Simulation summary

MgO, oxygen vacancy (V_{O}), charge +1, spin 1/2, about Oh symmetry, nucleus: Mg with 5 O at 2.01 to 2.09 Å, with the most spin, mean of 6 alike; r²SCAN on HSE06 geometries; magnesium-25 quadrupole coupling constant eQV_zz/h 5.54 MHz; spin density integrated over the atom's Voronoi cell 0.121 electrons
amorphous mixed oxide of indium, gallium and zinc in the atomic proportions 4:1:1, O atom (bonded to 2 In and 1 Ga; 2.54 Å from the defect) at interstitial H (charge -1; as a hydroxyl; nearest metals Ga at 2.5 Å, In at 2.6 Å, In at 2.7 Å, Ga at 2.8 Å and In at 3.1 Å); DFT (r2SCAN) (remark: not checked against measurements; a learned potential made the glass; metals trap two of the electrons, and in HSE06 such forms are almost never as stable as charge +1; includes a lasting rearrangement of the glass; without the cell's charged background, about 0.2 eV higher per unit of positive charge; with the core hole its sign may differ); initial-state O 1s core-level binding energy shift relative to the O average in the defect-free film 0.11 eV; initial-state O 1s core-level binding energy shift relative to the same atom in the defect-free structure 0.04 eV